formula; symmetry; case; theory; remark; result
(110) NbSc2Zn surface; P4/mmm; 6.5 Å thin film; HSE03; doubtful: it includes the strain energy of another functional's geometry; specific surface energy 1.32 J m-2
Sb2SeTe2; P-1; -; r2SCAN+D4+SOC; doubtful: it includes the strain energy of another functional's geometry; enthalpy of formation -0.16 eV per atom
F6NaSrV; P312; -; r2SCAN+D3(BJ)-ATM; -; largest local magnetic moment (spin contribution) 1.649 μ_B
AgCuSn; F-43m; indium on the silver site, 1/8 substitution; r2SCAN+rVV10; -; mean density of states in a window of roughly ±0.4 eV centred on EF 0.350 states/eV per atom